Computed values

formula	symmetry	functional	reflectance dip wavelength [nm]	reflectivity at the bottom of the spectral dip [%]
orthorhombic Sn2ZnBa	#63	r²SCAN	480	47
orthorhombic Pd2NbTa	#47	r²SCAN	420	45